Calculated properties

formula  system  functional  remark  parent-crystal energy at the film's strain, referenced to the bulk monoclinic P21/c phase at zero strain [meV per cation]
free-standing cubic (P-43m) ZrO2(111) slab with 5 cation layers  at -1.5% biaxial strain, bare, held to its symmetry  r2SCAN+rVV10  not checked against measurements  101.2
T-phase (P42/nmc) Hf0.5Zr0.5O2 (110) film with 6 layers of metal ions and vacuum on both sides  Miller indices referred to a 3.6 × 3.6 × 5.2 Å cell, alternating Hf and Zr planes, under -3% biaxial strain, clean surfaces  LDA on r2SCAN+rVV10 geometries  not checked against measurements  109.5
T-phase (P42/nmc) HfO2 (100) film with 8 layers of metal ions and vacuum on both sides  +1.5% biaxially strained bare slab, indexed to a 3.6 × 3.6 × 5.2 Å cell  PBEsol on r2SCAN+rVV10 geometries  not checked against measurements  149.1